Calculated properties

C6H22F4N2Sn in No. 2 was studied in DFT (LDA), where its electron band mass equals 0.82 m_0.
Within HSE06+D3(BJ), C11H12FIN4O3 in No. 1 (at 1 GPa) is found to have an electron band mass of 1.62 m_0.
Within rVV10, C20H8I2Mn2O8S2 in No. 2 (remark: doubtful) is found to have an electron band mass of 2.66 m_0.
Within DFT-HSE06, As1 In4 P3 in No. 160 is found to have an electron band mass of 0.07 m_0.
Within SG4, As5 Ga3 Sb2 in No. 44 is found to have an electron band mass of 0.15 m_0.
Within rev-vdW-DF2, mercuric chloride in No. 36 (on the lattice of HgBr2) is found to have an electron band mass of 0.64 m_0.
Al2 As1 In2 Sb3 in No. 42 was studied in DFT-r2SCAN (remark: doubtful), where its electron band mass equals 0.14 m_0.
cesium rhodium fluoride (Cs3RhF6) in No. 12 (-1% uniaxial strain along [010]) was studied in DFT-r2SCAN (remark: doubtful), where its electron band mass equals 2.38 m_0.
Al3 As6 B1 Ga2 in No. 8 (+2.4% biaxial strain in the (010) plane) was studied in DFT-PBEsol, where its electron band mass equals 0.11 m_0.
calcium hafnium nitride (CaHfN2) in No. 129 was studied in DFT-HSE06 (remark: doubtful), where its electron band mass equals 0.35 m_0.
theta-alumina (+3.6% uniaxial strain along [100]) was studied in DFT-r2SCAN, where its electron band mass equals 0.39 m_0.
LaKF4 in P4/mmm (on the lattice of LaAgF4) was studied in DFT-r2SCAN (remark: doubtful), where its electron band mass equals 4.17 m_0.
Ge1 Li2 Pb1 S3 Se1 in No. 9 was studied in DFT-PBEsol, where its electron band mass equals 0.35 m_0.
Within DFT-r2SCAN, Ag2AlGaSe4 in I-4 is found to have an electron band mass of 0.13 m_0.
wolframite-type MgWO4 in P2/c (-0.75% uniaxial strain along [100]) was studied in DFT-PBEsol, where its electron band mass equals 2.25 m_0.
Within DFT-PBEsol, lanthanum lithium antimonide (La3Li3Sb4) in No. 220 is found to have an electron band mass of 0.34 m_0.
Within GLLB-SC, Ba1 Ge1 Na2 S1 Se3 in No. 8 (+2% biaxial strain in the (001) plane, other dimensions held) is found to have an electron band mass of 0.56 m_0.
beryllium gallium telluride (BeGa2Te4) in No. 82 (+2% biaxial strain in the (001) plane) was studied in DFT-PBEsol, where its electron band mass equals 0.33 m_0.
Within DFT-r2SCAN, cesium lanthanum cadmium selenide (CsLaCdSe3) in No. 63 is found to have an electron band mass of 0.29 m_0.
Within rev-vdW-DF2, Hf1 S2 Se2 Sn1 in No. 164 is found to have an electron band mass of 0.45 m_0.
As3 Cd2 Ge2 P1 in No. 5 was studied in r2SCAN+D3(BJ), where its electron band mass equals 0.03 m_0.
C5FeSe5 in C2/c was studied in DFT-HSE06, where its electron band mass equals 2.67 m_0.
B1 N2 Sc1 in No. 156 was studied in PBEsol+SOC (remark: doubtful), where its electron band mass equals 0.94 m_0.
Within DFT-PBEsol, OsCuC5N6O in I4mm (remark: doubtful) is found to have an electron band mass of 2.22 m_0.
GaAlAs2 in R3m was studied in revTPSS, where its electron band mass equals 0.07 m_0.
Within DFT-PBEsol, cesium yttrium mercury selenide (CsYHgSe3) in No. 63 is found to have an electron band mass of 0.21 m_0.
lead zirconium sulfide (PbZrS3) in No. 221 was studied in DFT (LDA) (remark: doubtful), where its electron band mass equals 0.23 m_0.
Within DFT-PBEsol, francium cesium manganese fluoride (FrCsMnF5) in No. 47 (remark: doubtful) is found to have an electron band mass of 7.16 m_0.
Within DFT-r2SCAN, lead metastannate in No. 99 is found to have an electron band mass of 0.28 m_0.
Ag2 Bi1 O4 Sb1 in No. 5 (on the lattice of K2BiSbO4) was studied in DFT (LDA), where its electron band mass equals 0.83 m_0.
As1 Br2 F1 in No. 8 (on the lattice of AsFCl2) was studied in r2SCAN+D3(BJ) (remark: doubtful: it relaxed to a cell whose proportions differ from the given one's by over 8%), where its electron band mass equals 0.88 m_0.
Within DFT-HSE06, Sr4Al6O12Te in I-43m is found to have an electron band mass of 0.38 m_0.